DFT results

r2SCAN+rVV10 run on TiS2 (P63/mmc) (remark: elastically unstable) finished: density ρ = 2.93 g/cm3; vs expt.: TiS2 (hexagonal, P-3m1): density = 3.22 g/cm³
r²SCAN run on tetragonal Ba₂GaPd₄Sn₃ (No. 115) finished: electric field gradient V_zz at Ba = -1.36 ×10²¹ V/m², η of the EFG at Ba = 0.14, magnitude of the Ba quadrupole coupling constant = 7.74 MHz, highest pure quadrupole resonance frequency of barium = 3.88 MHz, electric field gradient V_zz at Ga = -0.23 ×10²¹ V/m², η of the EFG at Ga = 0.00
r²SCAN run on monoclinic AsBa₂In₂Sn₂ (No. 12) finished: density of states at the Fermi level = 0.22 per eV per atom
r²SCAN run on tetragonal Pd₅SiZr (No. 123) finished: 4d-projected electron count per Zr site in the occupied bands = 2.8, zirconium 4d band centre (filled states only, Fermi level at zero) = -3.77 eV, 4d-projected electron count per Pd site in the occupied bands = 9.3, palladium 4d band centre (filled states only, Fermi level at zero) = -4.03 eV, 3p-projected electron count per Si site in the occupied bands = 2.8, silicon 3p band centre (filled states only, Fermi level at zero) = -4.68 eV
r2SCAN+rVV10 run on orthorhombic ordered Sr₀.₂₅Ca₀.₇₅Se (No. 65) finished: E_above_hull = 12 meV/atom, cohesive energy per atom = 4.76 eV per atom, density ρ = 4.04 g/cm3
r²SCAN run on tetragonal Fe₂PrSi₂ (No. 139) finished: R(450 nm) = 41 %, R(550 nm) = 42 %, R(633 nm) = 45 %, R(650 nm) = 45 %
r²SCAN run on orthorhombic LaN₂Ta (No. 62) finished: bulk modulus K = 209 GPa
r²SCAN run on tetragonal Ga₅PdSc (No. 123) finished: bulk modulus K = 93 GPa
r²SCAN run on tetragonal O₄PtTi (No. 109) finished: calculated minimum vertical gap between the valence and conduction bands = 1.06 eV, calculated SOC-corrected band gap = 1.04 eV
r²SCAN run on orthorhombic In₃Y₃Zn₂ (No. 63) finished: nearest-neighbour Zn–In distance = 2.67 angstrom, nearest-neighbour Y–In distance = 3.16 angstrom
r²SCAN run on monoclinic Fe₂Pd₃Pt₂ (No. 12) finished: elastic stiffness constant C46 = 4.4 GPa
r²SCAN run on cubic GaRh₅S₈ (No. 216) finished: ħω_p (intraband, unscreened) = 0.96 eV, lowest-energy plasmon = 21.27 eV, α_s (opaque sample) = 56 %, luminous transmittance T_lum for a 10 nm thin film = 30 %, mean interband ε″ (800–2500 nm) = 12
r²SCAN run on monoclinic GeHfNa₂Se₄ (No. 10) finished: average Bader volume of Na = 9.6 Å³, average Bader volume of Hf = 13.6 Å³, average Bader volume of Ge = 17.4 Å³, average Bader volume of Se = 34.3 Å³
r²SCAN run on MgFeRh2 (P4/mmm) finished: electric field gradient V_zz at Mg = -0.02 ×10²¹ V/m², electric field gradient V_zz at Fe = -1.30 ×10²¹ V/m², η of the EFG at Fe = 0.00, electric field gradient V_zz at Rh = 1.09 ×10²¹ V/m², η of the EFG at Rh = 0.73
r²SCAN run on hexagonal BiPd₂Sb (No. 187) finished: real part ε_1 of the complex permittivity for 633 nm light = -15, Im(ε) at 633 nm = 14
r²SCAN run on ScMg2TiCu4 (P4/mmm) finished: nearest-neighbour Mg–Cu distance = 2.63 angstrom, nearest-neighbour Ti–Cu distance = 2.63 angstrom, nearest-neighbour Sc–Cu distance = 2.78 angstrom
r2SCAN+U+rVV10 run on monoclinic Cl₈KSn₂Ti (No. 10) finished: nearest-neighbour Ti–Cl distance = 2.40 angstrom, nearest-neighbour Sn–Cl distance = 2.71 angstrom, nearest-neighbour K–Cl distance = 2.97 angstrom
r²SCAN run on trigonal Ag₃Mg₂O₆Sb (No. 151) finished: energy spacing of the two uppermost valence bands = 0.00 eV
r2SCAN+rVV10 shifted to the HSE06 gap run on triclinic C₁₆H₁₃BrN₂O₄S (No. 2) finished: n (λ = 589 nm, E at 38° to a) = 1.57, n(589 nm) at 47° from c = 2.08, n(589 nm) at 43° from c = 2.29
r²SCAN run on orthorhombic Ag₃Te₂ (No. 72) finished: σ_abs/V for a small spherical nanoparticle in water at λ = 400–700 nm = 8.4 μm²/μm³, σ_abs/V for a small spherical nanoparticle in water at λ = 700–1350 nm = 15 μm²/μm³
r²SCAN run on Sc2N (R-3m) finished: L* value = 63, a* value = 5, b* = 5, C*_ab = 7
r²SCAN run on Sc4Ir2Si (R-3m) finished: ⟨q_Bader⟩(Sc) = 1.53 e, ⟨q_Bader⟩(Ir) = -2.50 e, ⟨q_Bader⟩(Si) = -1.14 e
r²SCAN run on tetragonal Ag₂Mg₂Y (No. 139) finished: ⟨q_Bader⟩(Y) = 1.71 e, ⟨q_Bader⟩(Mg) = 1.37 e, ⟨q_Bader⟩(Ag) = -2.23 e
r²SCAN run on orthorhombic C₂PrRh (No. 38) finished: interband contribution to ε_2 at 3 eV = 9.8, interband contribution to ε_2 at 5 eV = 7.7